Computed values

1. polar orthorhombic (Pca21) ZrO$_2$ with Zn on 6.25% of the cation sites and Mo on 6.25% of the cation sites, no applied stress, one quasirandom Zr$_{28}$Zn$_2$Mo$_2$O$_{64}$ supercell, single-domain homogeneous reversal by way of the T phase (P4_2/nmc): r2SCAN+rVV10 (remark: not checked against measurements; the tetragonal structure is distorted) energy offset of the reversed-polarization state from the starting state, without dopant migration -2.1 meV per formula unit, spontaneous polarisation along c, taken as half the switched charge 52.2 μC/cm²
2. polar orthorhombic (Pca21) HfO2 with Mg on 6.25% of the cation sites and W on 6.25% of the cation sites, stress-free, one quasi-random Hf28Mg2W2O64 cell, uniform polarization reversal through the tetragonal structure: DFT (r2SCAN) (remark: not checked against measurements; the tetragonal structure is distorted) energy offset of the reversed-polarization state from the starting state, without dopant migration -3.0 meV per formula unit, spontaneous polarisation along c, taken as half the switched charge 51.0 μC/cm²
3. polar orthorhombic (Pca21) Hf$_{0.5}$Zr$_{0.5}$O$_2$ with Ca on 3.12% of the cation sites and Ta on 6.25% of the cation sites, zero stress, single Zr$_{15}$Hf$_{14}$Ta$_2$CaO$_{64}$ SQS cell, homogeneous polarization switching with polar and spacer layers interchanged: DFT (PBEsol) (remark: not checked against measurements) energy offset of the reversed-polarization state from the starting state, without dopant migration 0.5 meV per formula unit, spontaneous polarisation along c, taken as half the switched charge 54.5 μC/cm²
4. polar Pca2₁ ZrO$_2$ with cation-site Sc and anion-site Cl fractions of 3.12% and 1.56% respectively, zero stress, single Zr$_{31}$ScO$_{63}$Cl SQS cell, homogeneous polarization switching with polar and spacer layers interchanged: DFT (r2SCAN) (remark: not checked against measurements) energy offset of the reversed-polarization state from the starting state, without dopant migration 26.8 meV per formula unit, spontaneous polarisation along c, taken as half the switched charge 47.3 μC/cm²
5. HfO$_2$:Al (Pca2₁, 12.5% cation-site substitution, 3.12% of O sites vacant for charge balance), (001) epitaxial film, biaxial strain of -2%, alloy modelled by one Hf$_{28}$Al$_4$O$_{62}$ SQS, spatially uniform switching via a tetragonal structure: r2SCAN+rVV10 (remark: not checked against measurements; a more distorted form of the stress-free polar phase is lower) energy offset of the reversed-polarization state from the starting state, without dopant migration 17.5 meV per formula unit, spontaneous polarisation along c, taken as half the switched charge 39.7 μC/cm²
6. ferroelectric Pca21-phase ZrO$_2$ with uncompensated V_O (3.12% of O sites), (001) film, biaxial strain of -2%, Zr$_{32}$O$_{62}$ cell, uniform switching where the spacer layers take over the polar role and vice versa: r2SCAN+rVV10 (remark: not checked against measurements; an electronic state is unsure) energy offset of the reversed-polarization state from the starting state, without dopant migration 9.5 meV per formula unit, spontaneous polarisation along c, taken as half the switched charge 61.4 μC/cm²
7. Hf$_{0.5}$Zr$_{0.5}$O$_2$:Be (Pca2₁, 3.12% cation-site substitution, 1.56% of O sites vacant for charge balance), film orientation (001), biaxial strain 0%, one Zr$_{16}$Hf$_{15}$BeO$_{63}$ SQS, switching path: uniform, polar ↔ spacer layer swap: DFT (r2SCAN) (remark: not checked against measurements) energy offset of the reversed-polarization state from the starting state, without dopant migration 4.4 meV per formula unit, spontaneous polarisation along c, taken as half the switched charge 45.6 μC/cm²